DFT results

N on O's site in amorphous InGaZnO4 by HISS (remark: a learned potential made the glass; not checked against measurements, and a related check on crystals missed) -> standard deviation over sites of the transition level (+1/-1) 0.25 eV, standard deviation over sites of the transition level above valence band (+1/-1) 0.26 eV